Calculated properties

crystal & space group & case & theory & remark & result & experiment \\
\hline
WMoAs2Br2 & P3m1 & neutral As vacancy (next to 3 W), 24-atom cell & HSE06+D3(BJ) & - & calculated occupied-unoccupied gap 0.000 eV; cell spin magnetic moment 1 μ_B; maximum local spin moment 0.326 μ_B & - \\
Ir3CuZn4 intermetallic & I4/mmm, tetragonal & Li-on-Zn substitution, 25% Li-doped & PBEsol & - & DOS near E_F (about ±0.4 eV) 0.576 states/eV per atom & - \\
HgGaTeI & P3m1 & sheet, 2 layers & HSE06+D3 & doubtful & ionization energy 5.32 eV & - \\
TiMo2NbSe8 (titanium molybdenum niobium selenide) & Pmm2, orthorhombic & neutral Se vacancy defect (next to 2 Mo and 1 Ti), 24-atom host supercell, chemical potentials taken from the elemental phases & HSE06 & doubtful: it includes the strain energy of another functional's geometry & E_f 2.08 eV & - \\
Cu2Pd3O8 & Imm2 & - & PBEsol & doubtful: the cells may differ in a second way, such as a distortion that only some of them made, so their differences needn't come from the stated change & bulk modulus K 114 GPa & - \\
CdIrAl2 intermetallic & Cmcm, orthorhombic & - & PET-MAD-S 1.6 (machine-learned potential) & - & θ_D^el 271.3 K & - \\
Re2Mo2S5Te3 & Pm, monoclinic & Cl-on-S substitution (site 4 of 5), 1 in every 10 substituted & rVV10 & - & DOS near E_F (about ±0.4 eV) 0.405 states/eV per atom & - \\
NiAu5 & - & (100) film, about 13 Å thick ({100} on the underlying tetragonal axes), with Zn for the outermost Au & HSE06 & - & calculated band gap 0.00 eV & - \\
Hf2VPt intermetallic & P4/mmm, tetragonal & - & BLYP & doubtful: it includes the strain energy of another functional's geometry & ΔH_f -0.53 eV atom⁻¹ & - \\
Rb (rubidium) & I4/mmm, tetragonal & (001)-oriented surface, thickness t = 5.3 Å & r2SCAN+SOC & - & electron work function 1.93 eV & Rb (Im-3m): work function 2.13 eV (mean of literature values) \\
Zr5Co2Ga & I4/mcm & Pb substituting for Ga, 1 in 4 & LDA & - & DOS near E_F (about ±0.4 eV) 1.211 states/eV per atom & - \\
CsAsH(010) surface & C2/m, monoclinic & thickness t = 8.5 Å & MS0 & - & ionization energy 2.59 eV & - \\
Al2RhIrFe2Ti2 & P-4m2, tetragonal & neutral Ir antisite on the Al site, cell size N_atoms = 32 & MS1 & - & maximum local spin moment 0.874 μ_B & - \\
CuAl2-type diiron boride & - & - & MACE-MPA-0 (machine-learned potential) & - & ΔH_f -0.30 eV atom⁻¹ & formation enthalpy -71.2 kJ/mol (tetragonal) \\
Ti2Pt3 intermetallic & Cmcm, orthorhombic & - & PBEsol & - & wavenumber of the lowest-lying optical phonon at the Brillouin zone centre (negative if imaginary) 62.54 cm⁻¹ & - \\
Rb2LiRhBr6 (rubidium lithium rhodium bromide) & P-3m1, trigonal & - & SevenNet-l3i5+D3(BJ) (machine-learned potential) & - & wavenumber of the lowest-lying optical phonon at the Brillouin zone centre (negative if imaginary) 24.21 cm⁻¹ & - \\
Ni2CuAl2 intermetallic & P3m1, trigonal & (11-20)-oriented surface, thickness t = 4.0 Å & HSE06 & - & calculated band gap 0.00 eV & - \\
Gd7RuI12 (gadolinium ruthenium iodide) & R-3, rhombohedral & - & TASK & doubtful & maximum local spin moment 7.073 μ_B & - \\
In5Bi2Te (indium bismuth telluride) & Fmm2, orthorhombic & neutral Te vacancy defect, 32-atom host supercell, chemical potentials taken from the elemental phases & r2SCAN+D3(BJ) & - & E_f 1.79 eV & - \\
BeZn2S3 (beryllium zinc sulfide) & Imm2, orthorhombic & Cu-on-Be substitution, 1 in every 5 substituted & r2SCAN+D4 & - & cell spin magnetic moment 1 μ_B; maximum local spin moment 0.396 μ_B & - \\
YGaAl2 intermetallic & P4/mmm, tetragonal & Sn-on-Al substitution, 1 in every 16 substituted & LDA & doubtful: it includes the strain energy of another functional's geometry & energy of substitution 0.16 eV & - \\
Mg3CdZn2O6 (magnesium cadmium zinc oxide) & C222, orthorhombic & neutral F interstitial defect, cell size N_atoms = 24 & DD-r2SCANH & - & calculated widest band gap in the vicinity of the Fermi level 2.591 eV; calculated occupied-unoccupied gap 1.601 eV; cell spin magnetic moment 1 μ_B; maximum local spin moment 0.643 μ_B & - \\
Pd2NiGe4 (palladium nickel germanide) & R-3m, rhombohedral & - & PBEsol & without LO-TO splitting & top zone-centre optical mode 286 cm⁻¹ & - \\
ScNiZn3 intermetallic & Pm-3m, cubic & neutral Zn antisite on the Ni site, 30-atom host supercell, chemical potentials taken from the elemental phases & r²SCAN & - & E_f 0.16 eV & - \\